First-principles data

We ran PBE on rhombohedral Mg₂HfZrO₆ (space group R3, no. 146) and found that its static ε_r is 16.